| Compound | Space group | Functional | Self-trapping energy for holes [eV] | Self-trapped hole (STH) level above E$_{v}$ [eV] |
|---|---|---|---|---|
| AlHfTaO$_{6}$ | P4$_{2}$nm | r2SCAN meta-GGA | 0.36 | 1.67 |
| As$_{4}$O$_{8}$ | C2/c | r2SCAN+rVV10 | 0.42 | 2.28 |
| cotunnite-type BaF$_{2}$ | - | r2SCAN meta-GGA | 1.56 | 4.35 |
| K2VSeO5F | P21/c | r2SCAN meta-GGA | 0.98 | 2.58 |
| YB$_{3}$O$_{6}$ | Ibam | r2SCAN meta-GGA | 0.52 | 1.70 |
| SrLaAlTiO6 | F-43m | r2SCAN meta-GGA | 0.26 | 0.97 |
| Te$_{20}$O$_{41}$ | P1 | r2SCAN meta-GGA | 1.27 | 2.60 |
| Ba5BiMo4O8F21 | P1 | r2SCAN meta-GGA | 1.23 | 2.65 |